Calculated properties

r2SCAN run on Cs4AuF (space group Cmcm) finished: energy of formation = -1.0 eV per atom
r2SCAN+U run on triclinic Zn2MnSbO6 (space group P1, No. 1) finished: hole mass (at 16° from the normal to the ac plane) = 3.3 m_e, hole mass (at 12° from [101]) = 12 m_e, hole mass (at 14° from [11−1]) = 22 m_e
r2SCAN run on tetragonal SrRuSi3 (space group I4mm, No. 107) finished: mean Bader basin volume (Sr) = 16.8 Å³, mean Bader basin volume (Ru) = 22.0 Å³, mean Bader basin volume (Si) = 17.3 Å³
r2SCAN+rVV10 shifted to the HSE06 gap run on monoclinic Ba3Ge2P4 (space group C2/c, No. 15) finished: theoretical onset above band gap = 0.38 eV, onset of direct absorption at 10 per μm = 2.04 eV, direct absorption at 589 nm = 11 per μm, efficiency of an ideal solar cell 0.5 μm thick by direct absorption = 21.5 %